First-principles data

SnGeS2Se2 (space group Cm), sheet, 2 layers; r2SCAN+D3(BJ) (remark: doubtful); electron effective mass m* 0.37 m₀
diantimony trisulfide (space group P-1); HSE06+D3; electron effective mass m* 0.59 m₀
AsH2Li4PSr2 (space group Amm2); TM; electron effective mass m* 0.83 m₀
Bi3S4Sb3Te5 (space group P1), sheet, 1L; LDA; electron effective mass m* 0.12 m₀
AlF6Lu (space group Fm-3m); GGA-PBEsol; electron effective mass m* 0.58 m₀
ClSbTe2Zn (space group C2/m); HISS; electron effective mass m* 0.26 m₀
Cl6CsHgIn (space group P312); OFR2; electron effective mass m* 0.72 m₀
CdLi2SiTe4 (space group I-42m); rev-vdW-DF2 (remark: doubtful); electron effective mass m* 0.15 m₀
Cs3KLi2Sb2 (space group Pm); PBEsol+D3; electron effective mass m* 0.17 m₀
HfO6Pb2Zr (space group R-3); r²SCAN; electron effective mass m* 0.39 m₀
Ga6P5Sb (space group Cm); r2SCAN+rVV10 (remark: doubtful); electron effective mass m* 0.27 m₀
Al2B2P3Sb (space group R3m); r²SCAN; electron effective mass m* 0.36 m₀